Simulation summary

HSE06 on r2SCAN geometries gives an O atom (bonded to 3 In and 1 Zn; 3.81 Å from the defect) at interstitial H (charge +1; as a hydroxyl; nearest metals Zn at 2.4 Å, In at 2.6 Å, In at 2.8 Å, In at 2.8 Å and In at 3.4 Å) in amorphous In-Zn-O with In:Zn = 2:1 (remark: such values missed their lab check; a learned potential made the glass; includes a lasting rearrangement of the glass) a ¹⁷O quadrupole coupling C_Q (eQV_zz/h) of 1.77 MHz.
LAK on r2SCAN geometries gives an O atom (bonded to 1 In and 2 Zn; to 2 In and 2 Zn without the defect; 2.84 Å from the defect) at an O vacancy with one H 3.4 Å away (charge -1; as H on metal; the missing O was bonded to 3 In and 1 Zn; the metals nearest to the vacant site are Zn at 1.6 Å, In at 1.9 Å, In at 1.9 Å, In at 2.8 Å and In at 3.4 Å) in amorphous In-Zn-O with In:Zn = 1:1 (remark: such values missed their lab check; a learned potential made the glass; it may ionize in a larger cell; metals trap two of the electrons, and in HSE06 such forms are almost never as stable as charge +1) a ¹⁷O quadrupole coupling C_Q (eQV_zz/h) of 5.05 MHz.
r2SCAN with semicore states predicts that an O atom (bonded to 1 Ga and 2 Zn at 1.81 to 2.03 Å) in amorphous Ga-Zn oxide (Ga:Zn = 2:1) (defect-free, quenched sample 6) (remark: such values missed their lab check; a learned potential made the glass) has a ¹⁷O quadrupole coupling C_Q (eQV_zz/h) of 4.01 MHz.
LAK on r2SCAN geometries gives an O atom (bonded to 1 In and 2 Ga; 3.55 Å from the defect) at interstitial H (charge +1; as a hydroxyl; nearest metals Ga at 2.3 Å, Ga at 2.5 Å, Ga at 2.7 Å, In at 2.9 Å and In at 3.1 Å) in amorphous In-Ga-O with In:Ga = 1:5 (remark: such values missed their lab check; a learned potential made the glass) a ¹⁷O quadrupole coupling C_Q (eQV_zz/h) of 4.12 MHz.